First-principles data

Within r²SCAN, the (11-24) surface of SrPd2Sn (P63/mmc) is found to have a surface energy of 0.93 J m⁻².